Computed values

1. cubic Si (Fd-3m), H interstitial at the (111) ISF, charge +1: r2SCAN (VASP) QTAIM charge of H at the energetically most favorable site in the fault -0.7 e, closest hydrogen–silicon contact at the energetically preferred site inside the fault 1.586 Å, net atomic charge of H from Bader analysis, far from the fault -0.7 e, shortest H–Si bond length far from the fault 1.584 Å
2. Ge(100)-(2×1) with two H atoms per dimer, one at each end, C atom (in C9H24HfN3; bonded to 3 H and N; one of 3 alike) of the adsorbed product of the step Ge-H* + Hf(NEtMe)4 → Ge-Hf(NEtMe)3* + HNEtMe, coverage 0.78 per nm²: PBEsol ΔSCF on r2SCAN+rVV10 geometries (remark: its lab check passed, but had no case like this; the product may have lower forms) C 1s binding energy (referenced to the vacuum level of the adsorbate-free surface, calibrated to one measured line) 290.07 eV
3. tetragonal LaZn2Al2 (I4/mmm), r2SCAN structure: DFT-PBEsol specific Sharvin conductance, (001) plane 0.341 ×10¹⁵ S/m², specific Sharvin conductance, (100) plane 0.472 ×10¹⁵ S/m², specific Sharvin conductance, (110) plane 0.443 ×10¹⁵ S/m², specific Sharvin conductance, (101) plane 0.463 ×10¹⁵ S/m², specific Sharvin conductance, (111) plane 0.439 ×10¹⁵ S/m²
4. tetragonal Zr2Si (I4/mcm), Cl on the Si site (Cl(Si)): DFT-PBEsol (remark: not checked against measurements) defect formation energy relative to the lowest-energy Cl site at the Zr-rich limit where a native defect becomes spontaneous 0.00 eV, defect formation energy relative to the lowest-energy Cl site at the Si-rich limit where a native defect becomes spontaneous 0.47 eV, formation energy above that of the most favorable Cl site, for chemical potentials at the middle of their allowed range 0.00 eV
5. Sr4Hf3O10 member of the Ruddlesden-Popper homologous series, stress-free, space group P21/c, the ideal Ruddlesden-Popper cell's axes a ≤ b: DFT (LDA) (remark: the same calculation in r2SCAN+rVV10 missed its lab check; the Ruddlesden-Popper cell can't hold tilts that may lower it) frequency of the soft mode polarized along a 178 cm-1, soft-mode wavenumber along b 178 cm-1, c-axis soft-mode frequency 149 cm-1, relative weight of the soft mode in the phonon part of the permittivity (E ∥ a) 0.14, fraction of the b-axis ionic permittivity due to the soft mode 0.14, soft-mode share of the c-axis lattice permittivity 0.16
6. slab model of the orthorhombic Pca21 ZrO2 (001) surface (free-standing, 8 cation layers), polar axis c, 1×2 cell, with 1 × (O²⁻ added on the positive face and O²⁻ taken off on the negative face) per 53 Å² cell: r2SCAN+rVV10 (remark: not checked against measurements) CN_eff (cation layer 1 from the polarization's positive face) 4.8, CN_eff (cation layer 2 from the polarization's positive face) 6.6, CN_eff (cation layer 3 from the polarization's positive face) 6.8, CN_eff (cation layer 4 from the polarization's positive face) 6.8, CN_eff (cation layer 5 from the polarization's positive face) 6.8, CN_eff (cation layer 6 from the polarization's positive face) 6.7
7. MoF⁻ formation by electron attachment to gas-phase MoSF with loss of a neutral sulfur atom: B2GP-PLYP-D3(BJ)//ωB97X-D3(BJ) (remark: not checked against measurements; a ground state's spin is unsure) thermodynamic threshold energy at 0 K 3.87 eV
8. the gas-phase ion-pair formation e⁻ + PFBr → PBr⁺ + F⁻ + e⁻: CCSD(T)//ωB97X-D3(BJ) (remark: not checked against measurements) thermodynamic threshold energy at 0 K 10.34 eV